First-principles data

[PBEsol+DMFT] Mn₃B₂ (P4/mbm, no. 127), neutral manganese vacancy (4-fold site), 40-site supercell: largest persistent d-electron local moment in the paramagnet = 1.471 Bohr magnetons, largest instantaneous d-shell magnetic moment = 2.415 Bohr magnetons
[PBEsol+DMFT] TiVGe (I4/mmm, no. 139), (001) face, 20.8 Å thick: largest persistent d-electron local moment in the paramagnet = 0.403 Bohr magnetons, largest instantaneous d-shell magnetic moment = 1.848 Bohr magnetons, m*/m_band = 1.308
[PBEsol+DMFT] alpha-cristobalite silicon(IV) oxide (P4₁2₁2, no. 92), silicon-site niobium, 25% Nb-doped: largest persistent d-electron local moment in the paramagnet = 0.862 Bohr magnetons, largest instantaneous d-shell magnetic moment = 1.489 Bohr magnetons
[PBEsol+DMFT] Mn₃V₉Si₄ (Pm3̄m, no. 221): largest persistent d-electron local moment in the paramagnet = 0.679 Bohr magnetons, largest instantaneous d-shell magnetic moment = 1.971 Bohr magnetons, m*/m_band = 1.509
[PBEsol+DMFT] RuWO₅ (Pmma, no. 51), neutral oxygen vacancy (next to 2 Ru and 1 W), 28-site supercell: largest persistent d-electron local moment in the paramagnet = 0.273 Bohr magnetons, largest instantaneous d-shell magnetic moment = 1.595 Bohr magnetons
[PBEsol+DMFT] Fe₁₀SnPb (C2/m, no. 12): largest persistent d-electron local moment in the paramagnet = 2.304 Bohr magnetons, largest instantaneous d-shell magnetic moment = 2.581 Bohr magnetons
[PBEsol+DMFT] Y2Ir4CoSi3 (P-4m2): largest persistent d-electron local moment in the paramagnet = 0.727 Bohr magnetons, largest instantaneous d-shell magnetic moment = 1.617 Bohr magnetons
[PBEsol+DMFT] ScMn₂Al₅ (I4/mmm, no. 139), (100) face, 3.9 Å thick: largest persistent d-electron local moment in the paramagnet = 3.579 Bohr magnetons, largest instantaneous d-shell magnetic moment = 3.706 Bohr magnetons